Computed values

The reaction O-AlEt2* + O3 → O-AlEt(CH2CH2-OOOH)* (oxidant's insertion; following O-H* + AlEt3 → O-AlEt2* + C2H6; the grafted Al is bonded to one O and one OH of the surface) on α-cristobalite SiO2(101) with 4.9 single silanols per nm² (1.63 nm² cell) was studied in RPBE//r2SCAN+rVV10 (remark: not checked against measurements; a structure isn't fully relaxed; an electron probably moves on adsorption; its electronic state is in doubt; the surface has already gained unpaired spins), where its adsorption energy of the reactant before it reacts (negative values mean binding) equals -0.83 eV.